compound; space group; system; theory; remark; result
amorphous InGaZnO_x (In/Ga/Zn molar ratio 3/1/2); -; O atom (neighbours Zn at 2.00 Å (which has 4 O), Zn at 2.00 Å (4 O), Ga at 2.09 Å (5 O), In at 2.16 Å (6 O)), defect-free, quenched sample 1, 1 eV broadening, energy scale calibrated to ZnO's measured peak; r2SCAN with half a core hole; "not checked against measurements; a learned potential made the glass"; "σ_peak (O K-edge absorption, 1st of 4 peaks) 0.92 Mb; peak absorption cross section at the oxygen K edge (2nd peak out of 4) 0.87 Mb; O K-edge XANES peak cross-section (peak 3 of 4) 0.96 Mb; photoabsorption cross-section σ at O K-edge peak 4 of 4 0.78 Mb"
CH2* → CH* + H* on Ir(111); -; -; rev-vdW-DF2; the saddle is mainly another motion than the bond's breaking; "breaking C-H bond distance at the TS 1.13 Å; magnitude of the TS imaginary frequency with the slab atoms held fixed 163 cm^-1; net atomic Bader charges summed over the adsorbate in the transition state -0.23 e; ZPE difference between transition state and initial state -0.04 eV"
metallic rhodium (Rh); Fm-3m, No. 225; one bromine atom captured by a single vacancy, Br next to 12 Rh; r²SCAN; -; "d_min(Br-Rh) 2.75 Å; distance from Br to the nearest ideal Rh lattice site (vacant) 0.00 Å"
the gas-phase silylation Co(tmeda)Cl2 + SiH4 → Co(tmeda)(SiH3)Cl + HCl; -; tmeda: tetramethylethylenediamine; PBE0-D3(BJ)//ωB97X-D3(BJ); not checked against measurements; heat of reaction ΔH at 298 K 140.7 kJ/mol
dried amorphous SiO2, with strained, exposed Si and 1.4 free OH per nm²; -; BCl3 adsorbed, 1.45 nm² cell; r2SCAN+rVV10; "one patch of a glass that a learned potential made; the slab has a lower form"; "change in surface dipole moment per simulation cell upon adsorption (positive when its positive end faces outward) -0.19 e Å; ZPE correction to E_ads 0.04 eV; harmonic ΔS of adsorption at 250 °C and 1 bar -166 J/(mol K)"
amorphous Al2O3 with 7.2×10¹⁴ OH/cm²; -; "trimethylaluminium adsorbed on a full inhibitor layer of bis(dimethylamino)dimethylsilane (bound by SiMe2(NMe2)2 + H* → SiC4H12N* + C2H7N; 1.8 per nm²), 1.11 nm² cell, gas at 10 Pa"; transition-state theory on optB88-vdW//r2SCAN+rVV10; "not checked against measurements; one patch of a glass that a learned potential made; the slab has a lower form; with estimated vibrations"; log₁₀ of the equilibrium fractional surface coverage of the undissociated molecule at 250 °C, reactions excluded -0.1
Ga2O3 in the amorphous phase; -; "Ga atom (neighbours O at 1.82, 1.90, 1.99, 2.00 and 2.01 Å; nearest metal Ga at 2.89 Å; 2.43 Å from the defect) at interstitial H (charge +1; as a hydroxyl; nearest metals Ga at 2.4 Å, Ga at 2.5 Å, Ga at 2.6 Å, Ga at 2.6 Å and Ga at 2.7 Å)"; LAK ΔSCF on r2SCAN geometries; "not checked against measurements; a learned potential made the glass; without the cell's charged background, about 0.2 eV higher per unit of positive charge"; Ga 2p core-level shift (CLS) from the mean Ga binding energy in the pristine film 0.42 eV
HfSiO4; I41/amd; N on O's site next to interstitial H, charge -1, spin 1/2, about C1 symmetry, nucleus: Hf with 8 O at 2.18 to 2.31 Å, with the most spin; r2SCAN on HSE06 geometries; this charge is never the stable one; Voronoi spin population of the atom 0.522 electrons